Simulation summary

| formula | case | theory | remark | result |
|---|---|---|---|---|
| amorphous InGaZnO$_4$ generated with a cooling rate of 270 K/ps | O atom (bonded to 1 In and 2 Ga at 1.82 to 2.15 Å), pristine, quenched model 8 | DFT-r2SCAN | such values missed their lab check; a learned potential made the glass | ¹⁷O quadrupole coupling constant (C_Q) 4.62 MHz; quadrupole asymmetry parameter η 0.33 |
| amorphous-phase In$_2$O$_3$ | O atom (bonded to 4 In at 2.16 to 2.28 Å), pristine, quenched model 2 | HSE06 on r2SCAN geometries | such values missed their lab check; a learned potential made the glass | ¹⁷O quadrupole coupling constant (C_Q) -2.97 MHz |